Calculated properties

Randomly placed Si vacancies in WSi2 in I4/mmm (12.2 per 100 lattice sites, or 18% of the Si sites) was studied in DFT-PBEsol (remark: a cell changed shape, which a film might not allow), where its closest W···W contact equals 2.52 Å, its minimum interatomic distance r_min for W-Si pairs equals 2.47 Å and its closest Si···Si contact equals 2.44 Å.